Simulation summary

Task: estimate the r2SCAN+rVV10 result for RaSeS (P2₁/m, No. 11).
Answer: theoretical density 5.83 g/cc and energy of cohesion 4.03 eV/atom

Q: What does r2SCAN give for calcium orthovanadate (C2/m, No. 12)?
A: The theoretical density is 3.47 g/cc, the E_compound − E_competing phases is 1 meV per atom and the energy of cohesion is 6.01 eV/atom.
When Ca3V2O8 (II, trigonal, R3c) is measured, the density is 3.177 g/cm³ (X-ray).

Q: What does r2SCAN give for ScNi (Pnma) (no spin)?
A: The theoretical density is 5.28 g/cc, the energy of cohesion is 4.79 eV/atom and the density of states at the Fermi level is 0.694 per eV per atom.

Q: What does r2SCAN give for NaScGe₂O₆ pyroxene?
A: The theoretical density is 4.13 g/cc, the E_compound − E_competing phases is -29 meV per atom and the energy of cohesion is 5.42 eV/atom.

Task: estimate the r2SCAN result for Ir₃Pt (R3̄m, No. 166).
Answer: theoretical density 22.13 g/cc, E_compound − E_competing phases 35 meV per atom, energy of cohesion 6.73 eV/atom and density of states at the Fermi level 1.04 per eV per atom

Task: estimate the r2SCAN+U result for KBaNiF₇ (P2₁/m, No. 11).
Answer: theoretical density 4.03 g/cc and E_compound − E_competing phases 37 meV per atom

Q: What does r2SCAN give for CrB-type calcium monosilicide?
A: The theoretical density is 2.39 g/cc, the energy of cohesion is 3.98 eV/atom and the density of states at the Fermi level is 0.368 per eV per atom.
As measured, it has a density of 2.39 g/cm³.

Task: estimate the r2SCAN+rVV10 result for LiLu₂Ru (Fm3̄m, No. 225).
Answer: theoretical density 9.97 g/cc, E_compound − E_competing phases 6 meV per atom, energy of cohesion 4.69 eV/atom and density of states at the Fermi level 0.60 per eV per atom

Q: What does r2SCAN give for Pd₄As₃Se₅ (R3, No. 146)?
A: The theoretical density is 7.40 g/cc, the E_compound − E_competing phases is 15 meV per atom, the energy of cohesion is 3.49 eV/atom and the density of states at the Fermi level is 0.44 per eV per atom.

Q: What does r2SCAN give for tetragonal lanthanum oxychloride?
A: The theoretical density is 5.36 g/cc, the E_compound − E_competing phases is -206 meV per atom and the energy of cohesion is 6.20 eV/atom.
Experiment gives it a density of 5.41 g/cm³.

Q: What does r2SCAN give for TmPaO₄ (P4/mmm, No. 123)?
A: The theoretical density is 10.24 g/cc.

Q: What does PBE give for Ba₃Pb₅ (Cmcm, No. 63)?
A: The theoretical density is 7.92 g/cc, the E_compound − E_competing phases is -17 meV per atom, the energy of cohesion is 3.07 eV/atom and the density of states at the Fermi level is 0.55 per eV per atom.
Experiment gives Ba3Pb5 (Cmcm) a density of 8.39 g/cm³ (Pu3Pd5 type, X-ray diffraction).

Q: What does r2SCAN+rVV10 give for BaRh₂B₂ (I4/mmm, No. 139)?
A: The theoretical density is 7.02 g/cc, the E_compound − E_competing phases is -43 meV per atom, the energy of cohesion is 5.86 eV/atom and the density of states at the Fermi level is 0.22 per eV per atom.

Task: estimate the BEEF-vdW result for TbAl2 (Fd-3m).
Answer: theoretical density 5.80 g/cc and density of states at the Fermi level 0.80 per eV per atom
Experimentally, it has a density of 5.807 g/cm³ (X-ray density).

Q: What does r2SCAN+rVV10 give for BaCaTe₂ (R3̄m, No. 166)?
A: The theoretical density is 4.82 g/cc, the E_compound − E_competing phases is 25 meV per atom and the energy of cohesion is 4.36 eV/atom.

Q: What does r2SCAN give for LiCuNb2S4 (R-3m)?
A: The theoretical density is 5.08 g/cc and the energy of cohesion is 4.94 eV/atom.

Task: estimate the r2SCAN result for ZnAl (P4/nmm) (no spin).
Answer: theoretical density 5.06 g/cc, energy of cohesion 2.51 eV/atom and density of states at the Fermi level 0.274 per eV per atom

Task: estimate the r2SCAN result for Ba₂Pd₂Al (Fdd2, No. 43).
Answer: theoretical density 6.25 g/cc, E_compound − E_competing phases 33 meV per atom, energy of cohesion 3.78 eV/atom and density of states at the Fermi level 0.64 per eV per atom

Q: What does r2SCAN give for K₂Cu₁₀S₇ (C2, No. 5)?
A: The theoretical density is 4.71 g/cc, the E_compound − E_competing phases is 19 meV per atom, the energy of cohesion is 3.69 eV/atom and the density of states at the Fermi level is 0.41 per eV per atom.

Q: What does r2SCAN give for Li2SnF6 (P42/mnm)?
A: The theoretical density is 4.07 g/cc, the E_compound − E_competing phases is 10 meV per atom and the energy of cohesion is 4.28 eV/atom.

Task: estimate the r2SCAN result for Dy5Pd2In (P4/mmm).
Answer: theoretical density 9.42 g/cc, E_compound − E_competing phases 80 meV per atom and density of states at the Fermi level 0.56 per eV per atom

Q: What does r2SCAN give for ThOsIrSiP (P4/nmm)?
A: The theoretical density is 13.22 g/cc, the E_compound − E_competing phases is -8 meV per atom, the energy of cohesion is 6.86 eV/atom and the density of states at the Fermi level is 0.51 per eV per atom.

Task: estimate the r2SCAN result for KLiO (P4/nmm, No. 129).
Answer: theoretical density 2.65 g/cc and energy of cohesion 3.31 eV/atom

Task: estimate the r2SCAN result for indium oxyhydroxide (Pmn2₁, No. 31).
Answer: theoretical density 6.11 g/cc, E_compound − E_competing phases -3 meV per atom and energy of cohesion 4.18 eV/atom
Experimentally, it has a density of 6.25 g/cm³ (X-ray density).

Task: estimate the r2SCAN result for LiAgO2 (P4/mbm).
Answer: theoretical density 5.36 g/cc, E_compound − E_competing phases 81 meV per atom and energy of cohesion 3.34 eV/atom

Q: What does r2SCAN+rVV10 give for Ba₂Sb (I4/mmm, No. 139)?
A: The theoretical density is 5.15 g/cc, the E_compound − E_competing phases is 22 meV per atom, the energy of cohesion is 3.52 eV/atom and the density of states at the Fermi level is 0.45 per eV per atom.
In the lab, it shows a density of 5.23 g/cm³ (La2Sb type, X-ray diffraction).

Task: estimate the r2SCAN+rVV10 result for Nb3Sn7 (P-1).
Answer: theoretical density 7.92 g/cc, E_compound − E_competing phases 53 meV per atom, energy of cohesion 4.55 eV/atom and density of states at the Fermi level 0.49 per eV per atom

Q: What does r2SCAN give for LiMoO₂(PO₄) (Fddd, No. 70)?
A: The theoretical density is 2.99 g/cc and the energy of cohesion is 5.30 eV/atom.

Q: What does r2SCAN give for cesium lithium tungstate (I4̄, No. 82)?
A: The theoretical density is 4.46 g/cc and the energy of cohesion is 5.51 eV/atom.

Q: What does r2SCAN give for PrCoSi₃ (I4mm, No. 107)?
A: The theoretical density is 5.75 g/cc, the E_compound − E_competing phases is 8 meV per atom and the density of states at the Fermi level is 0.35 per eV per atom.

Task: estimate the r2SCAN result for bismuth tungstate (Aea2, No. 41).
Answer: theoretical density 9.23 g/cc and energy of cohesion 5.13 eV/atom
When Bi2WO6 (Pca21) is measured, the density is 9.5 g/cm³.

Q: What does r2SCAN give for Na₄MgMo₃O₁₂ (Ia3̄, No. 206)?
A: The theoretical density is 3.67 g/cc, the E_compound − E_competing phases is 13 meV per atom and the energy of cohesion is 5.15 eV/atom.